{"formula": "3C-SiC", "sg": "No. 216", "case": "C-site Zr, charge state +2, Zr relaxed off-center, resembling an interstitial–vacancy pair", "xc": "HSE06", "remark": "from a small supercell, whose images affect the defect strongly", "smallest eigenvalue of the on-site force-constant matrix of Zr [eV/Å²]": 26.4, "intermediate principal value of the onsite force-constant tensor Φii of the zirconium atom [eV/Å²]": 38.1, "on-site force constant of Zr along the stiffest direction [eV/Å²]": 38.1}
{"formula": "corundum-type Ga2O3", "case": "Ga-site Zr, q = +1", "xc": "HSE06", "smallest eigenvalue of the on-site force-constant matrix of Zr [eV/Å²]": 22.9, "intermediate principal value of the onsite force-constant tensor Φii of the zirconium atom [eV/Å²]": 28.4, "on-site force constant of Zr along the stiffest direction [eV/Å²]": 28.4}
{"formula": "monoclinic HfO2", "sg": "No. 14", "case": "Hf-site Zr, neutral charge state", "xc": "r2SCAN", "smallest eigenvalue of the on-site force-constant matrix of Zr [eV/Å²]": 22.9, "intermediate principal value of the onsite force-constant tensor Φii of the zirconium atom [eV/Å²]": 24.7, "on-site force constant of Zr along the stiffest direction [eV/Å²]": 24.9}